| formula | symmetry | case | functional | remark | result | experiment |
|---|---|---|---|---|---|---|
| PdTiMoS6 | Cm | nanosheet, 1 layer | PBE+D3(BJ) | doubtful | work function φ 5.66 eV | - |
| HgSbSe2S | - | nanosheet | HSE06@PBE | - | calculated band-gap energy 1.46 eV | - |
| PdPtSe2S2 | - | nanosheet | PBEsol | - | a-axis lattice constant 5.518 Å; b 5.624 Å; average nearest-neighbour interatomic distance 2.282 Å; thickness t measured between outermost atomic centres 1.653 Å; mean nearest-neighbour (NN) distance of selenium for a coordination number of 3 2.404 Å | - |
| PbS | - | (001) film, about 15 Å thick, with Zn for the outermost Pb | PBEsol+U | - | work function φ 5.36 eV | - |
| InGaAl2O6 | Cm | - | HSE06@PBE | - | calculated largest eigenvalue gap in the neighborhood of the Fermi level 4.396 eV; calculated highest occupied to lowest unoccupied eigenvalue gap 4.396 eV | - |
| MnBi2Se2Te2 | R-3m | nanosheet, 1 layer | PBE+D3(BJ) | - | largest atomic spin magnetic moment 4.149 μB | - |
| In5Sb4Bi | R3m | (11-20) facet, 9.3 Å film | PBEsol | - | E_vac − E_CBM 3.84 eV | - |
| Zn3Sb2P4 | P-43m | - | r2SCAN | - | calculated band-gap energy 0.00 eV | - |
| Hf5SiN8 | R-3m | - | SevenNet-l3i5 (machine-learned potential) | - | volume 12.4 Å^3/atom | - |
| 2H-AlN | - | - | HSE06 | - | calculated band-gap energy 5.34 eV | band gap = 6.2 eV (wurtzite, 300 K, direct) |
| YScSi2O7 | C2 | - | PBEsol | - | a-axis lattice constant 6.689 Å; b 8.663 Å; c 4.690 Å | - |
| Pb2F2ClBr | P4mm | neutral F-site vacancy (V_{F}), 24-atom cell | PBEsol | - | total magnetic moment per cell 1 μB; largest atomic spin magnetic moment 0.036 μB | - |
| TiCoNi2Al2 | Amm2 | - | SevenNet-l3i5 (machine-learned potential) | doubtful: it relaxed to a cell whose proportions differ from the given one's by over 8% | lowest optical phonon frequency at Γ (imaginary shown as negative) 94.54 cm-1 | - |
| Sr2MgReO6 | Fm-3m | neutral Mg vacancy, 40-atom cell, from the pure elements | PW91 | doubtful: it includes the strain energy of another functional's geometry | formation energy E_f 4.50 eV | - |
| β-Ge3N4 | - | (0001) facet, 7.8 Å film | HSE06@PBE | - | calculated band-gap energy 1.77 eV | - |
| ordered Hf0.5Ti0.5O2 | Pmn2_1 | Sb incorporated on the Ti sublattice (Sb_{Ti}), 1 in 4 | r2SCAN | - | calculated largest eigenvalue gap in the neighborhood of the Fermi level 2.082 eV; calculated highest occupied to lowest unoccupied eigenvalue gap 0.924 eV | Hf0.5Ti0.5O2 (orthorhombic, Pbcn): optical gap = 3.42 eV (film, annealed, indirect allowed transition, XPS Hf:Ti 0.38:0.62, optical absorption) |
| InGa2Al2As5 | Cm | (010) facet, 4.1 Å film | PBE+D3 | doubtful: it includes the strain energy of another functional's geometry | surface energy σ 0.63 J/m2 | - |
| ordered AuAl1.25Ga0.75 | P-43m | neutral Ga-on-Au antisite (Ga_{Au}), 24-atom cell, from the pure elements | PBE+D3(BJ) | doubtful: it includes the strain energy of another functional's geometry | formation energy E_f 1.21 eV | - |
| ZrSiS | Cmme | P incorporated on the S sublattice (P_{S}), under +1.6% of biaxial strain in the (110) plane, 1 in 8 | SevenNet-l3i5 (machine-learned potential) | - | ΔE_sub 1.00 eV | - |
| Nb5VSn2 | P-4m2 | - | LDA | doubtful | average DOS within approximately ±0.4 eV of the Fermi level 1.135 states/eV per atom | - |
| GeSi2N4 | P21/m | - | revPBE | doubtful: it includes the strain energy of another functional's geometry | formation energy from the elements -0.51 eV per atom | - |
| HfZrO4 | Pc | (010) surface, 5.0 Å film | BLYP | - | E_vac − E_CBM 3.63 eV | - |
| Sn3S5Se | P3m1 | neutral Sn interstitial, 36-atom cell, from the pure elements | PBE+D3(BJ) | doubtful | formation energy E_f 0.37 eV | - |
| Sc2InY3Al6N12 | P31m | - | AM05 | doubtful: it includes the strain energy of another functional's geometry | ΔE_mix vs. P3m1 InYAl2N4 and P3m1 ScYAl2N4 3.833 meV atom⁻¹ | - |
| K3ZnH5 | I4/mcm | neutral Zn-site vacancy (V_{Zn}), 36-atom cell | PBEsol | - | total magnetic moment per cell 2 μB; largest atomic spin magnetic moment 0.017 μB | - |
| TiNbO4 | - | film with its surfaces parallel to the (100) planes, about 10 Å thick ({110} on the underlying tetragonal axes) | PBEsol | - | a-axis lattice constant 2.956 Å; b 6.755 Å; average nearest-neighbour interatomic distance 1.917 Å; thickness t measured between outermost atomic centres 9.118 Å | - |
| CoCuSi2 | Pmc21 | (010) surface, 16.9 Å film | PBEsol | - | work function φ 4.07 eV | - |
| Lu4S5O | C2 | (100) facet, 19.6 Å film | r2SCAN | - | E_vac − E_CBM 2.93 eV | - |
| Pt2Bi3Sb | R-3 | (0001) facet, 7.9 Å film | r2SCAN | - | work function φ 4.16 eV | - |
| InN | F-43m | C incorporated on the N sublattice (C_{N}), 1 in 16 | r2SCAN | - | calculated highest occupied to lowest unoccupied eigenvalue gap 0.000 eV | - |
| Pb2SnS2Te | P3m1 | - | PBE | - | formation energy from the elements -0.44 eV per atom | - |
| Si5C3Ge2 | I-4m2 | - | r2SCAN | - | a-axis lattice constant 3.360 Å; c 24.67 Å | - |